Calculated properties

Within DFT (PBEsol), barium aluminum tantalate in Fm-3m, no. 225 is found to have a lowest q = 0 optical phonon frequency ν_opt (minus sign if imaginary) of 135.2 cm-1, an average electronic part of the relative permittivity of 4.716, a directionally averaged long-wavelength refractive index of 2.172 and an optical anisotropy Δn (ne − no) of 0.000.
Within r2SCAN meta-GGA, RuWN in P4/nmm, no. 129 (+1.2% uniaxial deformation along [100]) is found to have a lattice parameter c of 8.662 Å, a density ρ of 14.32 g/cm³, a ⟨dNN⟩ of 2.307 Å, a shortest center-to-vertex distance in the N coordination polyhedron of 2.122 Å, a maximum distance from N to its first-shell neighbors of 2.219 Å and a mean ε_trans of -0.360 %.
PtSe2 in P-3m1 (on the lattice of PtS2) was studied in PBE+D3(BJ), where its lowest q = 0 optical phonon frequency ν_opt (minus sign if imaginary) equals 170.2 cm-1.
Zn4CdSe5 in I-4m2, no. 119 (-1% uniaxial deformation along [001]) was studied in Stillinger-Weber (force field), where its energy difference ΔE with respect to the unstrained lattice equals 0.475 meV/atom and its uniaxial normal stress (compression negative) equals -0.633 GPa.
Within PBE+D3(BJ), SnSSe in P63mc, no. 186 is found to have an a of 3.749 Å, a lattice parameter c of 11.92 Å, a density ρ of 5.259 g/cm³ and a ⟨dNN⟩ of 2.643 Å.
hcp nickel was studied in r2SCAN meta-GGA, where its net spin moment equals 0.7 μB/atom. In the lab, Ni (Fm-3m) shows a saturation moment per atom of 0.62 μB (0 K).
Within DFT (PBE), RuNiCuAl in P4mm (-1% uniaxial strain along [001]) is found to have a N(E) within ~0.2 eV of EF of 0.980 states/eV per atom and an average Fermi velocity of 2.607 10⁵ m/s.
SnGe2N4 in Imma, no. 74 ((001) in-plane biaxial strain of +0.75%) was studied in PET-MAD-S 1.6 (machine-learned potential), where its volume per atom equals 11 Å^3/atom.
anatase-type zirconia (-2.25% uniaxial deformation along [001]) was studied in DFT (PBE), where its average electronic part of the relative permittivity equals 4.428, its directionally averaged long-wavelength refractive index equals 2.104 and its optical anisotropy Δn (ne − no) equals -0.045. In experiments on unstrained ZrO2 (phase not stated), the electronic permittivity is 4.8 (from refractive index squared), the refractive index is 2.2 (average index) and the size of the birefringence is 0.07.
A nanosheet of hafnium disulfide was studied in DFT-LDA, where its E_vac − E_VBM equals 6.4 eV.
WSnSe4 in P2/m, no. 10 was studied in rev-vdW-DF2, where its a equals 5.804 Å, its lattice parameter b equals 3.585 Å, its lattice parameter c equals 6.923 Å, its density ρ equals 7.140 g/cm³, its ⟨dNN⟩ equals 2.581 Å and its lattice parameter β (conventional cell) equals 93.09 deg.
Within MACE-MPA-0+D3(BJ) (machine-learned potential), AlGaInSb3 in Imm2, no. 44 is found to have a ΔHf of -0.1 eV per atom.
Within r²SCAN+rVV10, WNbTe4 in P-6m2, no. 187 is found to have a N(E) within ~0.2 eV of EF of 0.503 states/eV per atom.
Within PET-OMat-S (machine-learned potential), Pd4LaGd in F-43m, no. 216 is found to have a volume per atom of 20 Å^3/atom.
Within DFT (PBE), CoRu in R-3m (remark: not the ground state) is found to have a net spin moment of 0.5 μB/atom.
Within DFT (PBE), SnGe5Si2 in R3m, no. 160 ((0001) in-plane biaxial strain of +0.75%) is found to have an a of 4.124 Å, a lattice parameter c of 40.15 Å, a density ρ of 4.534 g/cm³, a ⟨dNN⟩ of 2.490 Å, a shortest center-to-vertex distance in the Sn coordination polyhedron of 2.595 Å and a maximum distance from Sn to its first-shell neighbors of 2.622 Å.